Computed values

Formula  Symmetry  System  Method  Work function [eV]
Hf5NbC6 (10-1) surface  #12  -  r²SCAN  3.76
ThRu2P2 (100) surface  #62  -  r²SCAN  4.72
Zr6RuO (010) surface  #2  -  r²SCAN  3.30
Zr3SiN  Cmcm  (132) surface  r²SCAN  3.49
TiSeS (001) surface  #74  -  r²SCAN  5.89
Ni5PtN2  Cmmm  (010) surface  r²SCAN  5.04
TaGa2Si  I4/mmm  (112) surface  r²SCAN  4.34
ScTa2N  I4/mmm  (112) surface  r²SCAN  3.71